Computed values

Task: estimate the optB86b-vdW on r2SCAN geometries result for Be in solid solution in orthorhombic titanium disilicide (space group Cmcm, orthorhombic) (rich limits from the elemental reference phases or the onset of spontaneous vacancy formation, neglecting secondary compound phases) (remark: the same calculation in r2SCAN missed its lab check).
Answer: equilibrium Ea for Si-vacancy-assisted diffusion from the ground-state site, Ti-rich 1.18 eV and equilibrium activation energy for diffusion by the Si vacancy mechanism, relative to its most stable site (Si-rich limit) 2.03 eV

Task: estimate the PBEsol on r2SCAN geometries result for Ga in solid solution in cubic nickel disilicide (space group Fm-3m, cubic) (rich limits from the elemental reference phases or the onset of spontaneous vacancy formation, neglecting secondary compound phases) (remark: the same calculation in r2SCAN missed its lab check; this route is in doubt).
Answer: equilibrium Ea for Si-vacancy-assisted diffusion from the ground-state site, Ni-rich 1.35 eV and equilibrium activation energy for diffusion by the Si vacancy mechanism, relative to its most stable site (Si-rich limit) 2.02 eV